DFT results

* ZrNi₅ (space group F4̄3m), Co dopant on a Ni site (Co_Ni) (16-fold site), 1 in 20: r²SCAN (remark: doubtful) density of states within about 0.4 eV of the Fermi level 0.786 states/eV per atom, spin polarisation near the Fermi level -40.91 %, net spin moment of the cell 6.831 μB
* CrN (space group I4/mmm), neutral N vacancy, 32-atom cell: GGA-PBEsol density of states within about 0.4 eV of the Fermi level 0.735 states/eV per atom, spin polarisation near the Fermi level 2.46 %, net spin moment of the cell 2.003 μB, largest spin moment on one atom 2.180 μB
* YNb₆Sn₆ (space group P6/mmm), Al dopant on a Sn site (Al_Sn) (site 2 of 3), 16.7% Al: PW91 density of states within about 0.4 eV of the Fermi level 0.509 states/eV per atom
* Nb (space group Im3̄m), neutral interstitial C atom (Cᵢ), 32-atom cell: GGA-PBE density of states within about 0.4 eV of the Fermi level 1.127 states/eV per atom
* Ti₄CN₃ (space group Pm3̄m), neutral Ti vacancy defect (Vac_Ti) (next to 2 C and 4 N), 32-atom cell: GGA-PBEsol density of states within about 0.4 eV of the Fermi level 0.321 states/eV per atom
* FeCo₂Ni (space group P4/mmm), Zn dopant on a Fe site (Zn_Fe), 25% Zn: WC density of states within about 0.4 eV of the Fermi level 1.103 states/eV per atom, spin polarisation near the Fermi level -44.96 %, net spin moment of the cell 21.86 μB, largest spin moment on one atom 2.555 μB
* AlGa (space group P4/mmm): rSCAN density of states within about 0.4 eV of the Fermi level 0.350 states/eV per atom
* IrNiSi2 (space group Pmn21), Pt substituting for Ni, 25% Pt: LDA density of states within about 0.4 eV of the Fermi level 0.216 states/eV per atom
* La3In8Pb (space group Pmmm): PBE+D3(BJ) (remark: doubtful) density of states within about 0.4 eV of the Fermi level 0.442 states/eV per atom
* Ba₃Ca (space group P6₃/mmc), neutral Ba vacancy defect (Vac_Ba), 24-atom cell: r²SCAN density of states within about 0.4 eV of the Fermi level 1.689 states/eV per atom
* HfNbS₄ (space group P3̄m1), neutral Hf on the Nb site (Hf_Nb), 24-atom cell: r2SCAN+D3(BJ) density of states within about 0.4 eV of the Fermi level 0.282 states/eV per atom
* TaMoS₃Te (space group P3m1), neutral Ta interstitial (Taᵢ), 24-atom cell: PBE+D3(BJ) (remark: doubtful) density of states within about 0.4 eV of the Fermi level 0.273 states/eV per atom